| crystal | system | theory | remark | result |
|---|---|---|---|---|
| RuCpEt(CO)2 adsorbed on Si(100)-(2×1), with one Cl on each dimer atom | non-dissociative adsorption, θ = 0.85 nm⁻² | r2SCAN+rVV10 | - | surface preparation energy (distortion to the adsorption geometry) 0.00 eV; adsorbate distortion energy 0.02 eV; adsorbate-surface interaction energy E_int at the adsorbed geometry -0.50 eV; non-local van der Waals contribution to the adsorption energy -0.37 eV |
| α-cristobalite SiO2(101) (4.9 single silanols per nm²) with adsorbed XeF2 | coverage 0.61 per nm², reacted: split into XeOHF (with OH from the surface, unbound) and F (on Si), 1 Xe-F bond opened | rev-vdW-DF2//r2SCAN+rVV10 | the same calculation in r2SCAN+rVV10 missed its lab check; other products may be lower | reactive adsorption energy from the gas (negative if exothermic) -0.76 eV |
| intermediate of the gas-phase ligand exchange Ir(acac)(CO)2 + SiCl4 → IrCl(CO)2 + SiCl3OC(CH3)(CHC(CH3)(O)) | singlet, with both the old and the new bonds; acac: acetylacetonate | ωB97X-D3(BJ) | - | Si–O distance (bond formed in the reaction) 1.78 Å; Si-O Mayer bond order (bond formed by the reaction) 1.32 |
| the gas-phase reaction Si(CH3)2(N(CH3)2)2 + cyclo[CH2SiH2CH2SiH2] → Si(CH3)2(N(CH3)2)(CH2SiH2CH2SiH2N(CH3)2) | second reactant: a molecular model of a carbosilane ring of two Si; surface modeled: a low-k organosilicate | ωB97M-V//ωB97X-D3(BJ) | not checked against measurements | enthalpy barrier at 298 K with respect to the free reactants on the singlet potential energy surface 142.3 kJ mol⁻¹ |
| aqueous cleavage of the Si-H bond of Si(SiH3)3-H (a cluster model of silicon) by HF2⁻ with NH4⁺ | 3 extra explicit H2O, [preassociated etchant] = 1 M, associative mechanism | LC-ωPBE-D3(BJ)/SMD//B3LYP-D4 | this method missed its lab check | Gibbs energy of activation at 25 °C taken as the largest increase from the reactants or any preceding minimum 91.5 kJ mol⁻¹; log10 of the per-bond transition state theory rate in s⁻¹ at 25 °C with 1 M preformed etchant complex -3.2 |
| amorphous InGaZnO4 | Zn atom (bonded to 5 O at 1.92 to 2.49 Å), defect-free quenched configuration #3 | HSE06 on r2SCAN geometries | such values missed their lab check; a learned potential made the glass | C_Q (e²qQ/h) of ⁶⁷Zn -14.4 MHz |
| SeZn | C interstitial (C_i) | r2SCAN with HSE06 band edges | a lower state may be missing; such peaks were too low in GaN | photoluminescence peak energy for radiative recombination of a conduction-band electron with the defect in charge state +1 1.00 eV |
| CoSi2 | B step (close-packed, with a triangular microfacet) on the (111) surface, CaF2 structure, single-trilayer step on unreconstructed (553) vicinal, complete Si/Co/Si terraces of width 14.1 Å, next-to-lowest-energy PBEsol edge termination at the center of the chemical potential window, 4-coordinate Si as its least coordinated site, 1 additional Si per edge repeat compared with bulk plus terraces | PBEsol | - | E_step(unrelaxed) − E_step(relaxed) per step period 52 meV; additional missing neighbours per period along the step compared with the terraces (within 2.76 Å) 3.33; translational period parallel to the ledge 3.76 Å; ledge height 3.07 Å |
| β-Si3N4(0001) functionalized with NH2 at 6.0/nm² and NH at 6.0/nm² | band of the rock of NH2 bonded to Si (one mode per cell) at the reacting site before the step N-HfCl3* + NH3 → N-HfCl2(NH2)* + HCl (earlier: HfCl4 binds at N-H and loses Cl as HCl), computational cell 1.5 nm² in area | r2SCAN+rVV10 | less sure, as it couples to atoms that were held | share of the assigned vibration in the band 63 % |
| a 4-atom Ag cluster on bare GaAs(110) | lowest form found, unreacted with the surface | rev-vdW-DF2 | the same calculation in r2SCAN+rVV10 missed its lab check; the program warned about an electronic state; the flat form isn't level | single-atom removal energy, referenced to an isolated adatom on the surface 0.68 eV |
| amorphous multicomponent oxide with In, Ga and Zn cations in a mole ratio of 4:1:1 | In atom (bonded to 5 O; 2.96 Å from the defect) at an O vacancy holding two H (charge 0; as two H on metals; the missing O was bonded to 2 In, 1 Ga and 1 Zn; nearest metals Ga at 2.0 Å, In at 2.4 Å, Zn at 2.4 Å, In at 2.5 Å and In at 3.2 Å) | LAK on r2SCAN geometries | such values missed their lab check, which had only other elements; a learned potential made the glass | ¹¹⁵In quadrupole coupling C_Q (eQV_zz/h) 64 MHz |
| 5-layer stack of MoS2 in AbA CaC AcA BaB AbA stacking | stacking listed bottom to top, anions in uppercase | r2SCAN+rVV10 | - | in-plane lattice constant held at the single-layer value 3.171 Å |